* silanol-terminated SiO₂(101) in the α-cristobalite structure, α_OH = 4.9 OH/nm² (single silanols only), reaction O-H* + Ir(MeCp)(chd) → O-Ir(chd)* + MeCpH (first ligand exchange; chd = 1,3-cyclohexadiene), 1.63 nm² cell: ωB97M-V//r2SCAN+rVV10 (remark: not checked against measurements) ΔE_ads before reaction (negative if bound) -0.97 eV, reaction energy with both reactants and products at infinite separation 1.69 eV, energy change from the separated reactants to the separated products, at the energetically preferred site found 1.31 eV, energy change from separated reactants to products still adsorbed on the surface 0.16 eV, product desorption energy 1.53 eV
* otherwise H-covered Si(001)-(2×1) with SB steps (rebonded), reaction AsH3(g) → AsH2* + H* (dissociative adsorption) at the two atoms of the upper terrace's last dimer (bare Si and bare Si), 4.73 nm² cell: rev-vdW-DF2//r2SCAN+rVV10 (remark: not checked against measurements) ΔE_ads before reaction (negative if bound) -0.57 eV, E_rxn (product vs. separated reactants) -2.29 eV